1. CaO4S [P6422, no. 181], point defect Y_Ca, 1 of 6 replaced: DFT (r2SCAN) cell parameter a 7.005 angstrom, c lattice constant 6.274 angstrom, average bond length at the dopant site (8 nearest neighbors) 2.466 angstrom, relative change in mean atomic volume 0.950 %
2. PbZrO3 [Pbam], Sn substituting for Pb (8-fold site), 1 in 8: hybrid DFT (HSE06) cell parameter a 5.907 angstrom, lattice parameter b 11.80 angstrom, c lattice constant 8.205 angstrom, average bond length at the dopant site (8 nearest neighbors) 2.742 angstrom, relative change in mean atomic volume -0.156 %
3. Au4In3Sb [Pmm2, no. 25], point defect Hg_Au (next to 2 Au, 3 In and 4 Sb), Hg doping level: 25%: DFT (r2SCAN) cell parameter a 4.032 angstrom, lattice parameter b 4.130 angstrom, c lattice constant 10.86 angstrom, average bond length at the dopant site (9 nearest neighbors) 3.070 angstrom, relative change in mean atomic volume 5.109 %
4. Cr3Si-type Mo3Pt, point defect Bi_Pt, 1 of 8 replaced: DFT (r2SCAN) cell parameter a 5.009 angstrom, average bond length at the dopant site (12 nearest neighbors) 2.867 angstrom, relative change in mean atomic volume 1.469 %
5. CdInPSe, slab model of the (11-20) surface, around 8 Å in thickness, indices relative to the ordered structure's axes: DFT-PBEsol cell parameter a 7.284 angstrom, lattice parameter b 7.372 angstrom, average nearest-neighbour interatomic distance 2.529 angstrom, separation of the outermost nuclei along the surface normal 6.794 angstrom
6. GaHf5Sb3 [P63/mcm, no. 193], point defect Al_Ga, 1 of 4 replaced: DFT (r2SCAN) cell parameter a 8.591 angstrom, c lattice constant 5.759 angstrom, average bond length at the dopant site (8 nearest neighbors) 2.769 angstrom, relative change in mean atomic volume 0.145 %
7. Sn4SeTe3 [Cmmm], P substituting for Se, 1 in 4: DFT (r2SCAN) cell parameter a 8.876 angstrom, lattice parameter b 12.52 angstrom, c lattice constant 4.397 angstrom, average bond length at the dopant site (6 nearest neighbors) 2.884 angstrom, relative change in mean atomic volume -1.407 %
8. chalcopyrite MgP2Si, point defect Ti_Si, 1 of 8 replaced: hybrid DFT (HSE06) cell parameter a 5.709 angstrom, c lattice constant 10.32 angstrom, average bond length at the dopant site (4 nearest neighbors) 2.358 angstrom, relative change in mean atomic volume 1.418 %
9. LaPSY [R3m, no. 160]: DFT (r2SCAN) cell parameter a 4.087 angstrom, c lattice constant 20.17 angstrom, ρ_calc 4.964 g/cm³, average nearest-neighbour interatomic distance 2.852 angstrom, shortest interatomic distance d_min 2.809 angstrom
10. GeNi2Pt2Ti [P4mm, no. 99]: DFT (r2SCAN) cell parameter a 3.658 angstrom, c lattice constant 6.290 angstrom, ρ_calc 12.39 g/cm³, average nearest-neighbour interatomic distance 2.456 angstrom, average distance between Pt and its 13 nearest neighbours 2.876 angstrom
11. ordered Sn0.5Ge0.5In2Se4 [R3m, no. 160]: DFT (r2SCAN) cell parameter a 8.142 angstrom, c lattice constant 20.48 angstrom
12. Fr2LiAlF6 [P-3m1]: hybrid DFT (HSE06) cell parameter a 6.409 angstrom, c lattice constant 5.048 angstrom
13. InSb-IV [Cmcm, no. 63], point defect Ca_In (site 2 of 2), Ca doping level: 8.33%: DFT-PBEsol cell parameter a 5.993 angstrom, lattice parameter b 6.259 angstrom, c lattice constant 17.51 angstrom, average bond length at the dopant site (8 nearest neighbors) 3.213 angstrom, relative change in mean atomic volume 1.451 %
14. B5Cu3Pt9 [P-62m, no. 189]: DFT (r2SCAN) cell parameter a 9.022 angstrom, c lattice constant 2.967 angstrom
15. La2IrRhP2O2 [P-4m2], Mo substituting for Rh, 1 in 4: DFT (r2SCAN) cell parameter a 4.037 angstrom, c lattice constant 8.603 angstrom, average bond length at the dopant site (4 nearest neighbors) 2.340 angstrom, relative change in mean atomic volume 0.703 %
16. Mg15Mn [P-6m2, no. 187], point defect Au_Mg (site 2 of 5), 1 of 30 replaced: DFT (r2SCAN) cell parameter a 6.292 angstrom, c lattice constant 10.04 angstrom, average bond length at the dopant site (12 nearest neighbors) 3.062 angstrom, relative change in mean atomic volume -2.288 %
17. tetragonal SrHfO3 [I4/mcm], Cd substituting for Hf, 1 in 6: DFT (r2SCAN) cell parameter a 5.750 angstrom, c lattice constant 8.319 angstrom, average bond length at the dopant site (6 nearest neighbors) 2.185 angstrom, relative change in mean atomic volume 1.238 %
18. ordered In1.5Ga0.5NAs [Amm2, no. 38]: DFT (r2SCAN) cell parameter a 3.781 angstrom, lattice parameter b 7.780 angstrom, c lattice constant 10.91 angstrom
19. Mn3O8Te [C2/m, no. 12], point defect N_O (site 1 of 3), N doping level: 4.17%: r2SCAN+rVV10 (remark: not the ground state) cell parameter a 9.239 angstrom, lattice parameter b 5.874 angstrom, c lattice constant 4.623 angstrom, average bond length at the dopant site (3 nearest neighbors) 1.911 angstrom, relative change in mean atomic volume 0.673 %
20. NbWMo6 [P4/mmm]: DFT (r2SCAN) cell parameter a 4.482 angstrom, c lattice constant 6.340 angstrom
21. Ge2PdY [C2/m, no. 12], point defect Au_Pd, 1 of 8 replaced: DFT (r2SCAN) (remark: doubtful: the cells may differ in a second way, such as a distortion that only some of them made, so their differences needn't come from the stated change) cell parameter a 17.22 angstrom, lattice parameter b 8.712 angstrom, c lattice constant 4.286 angstrom, relative change in mean atomic volume 0.815 %
22. CoNi6Pd [Cmmm, no. 65]: DFT-PBEsol cell parameter a 4.987 angstrom, lattice parameter b 7.029 angstrom, c lattice constant 5.011 angstrom
23. β-P2W, point defect Bi_W, 1 of 12 replaced: DFT (r2SCAN) cell parameter a 3.243 angstrom, lattice parameter b 11.28 angstrom, c lattice constant 5.039 angstrom, average bond length at the dopant site (7 nearest neighbors) 2.740 angstrom, relative change in mean atomic volume 3.851 %
24. Mg3MoN4 [Pmn21]: DFT (r2SCAN) cell parameter a 6.723 angstrom, lattice parameter b 5.813 angstrom, c lattice constant 5.221 angstrom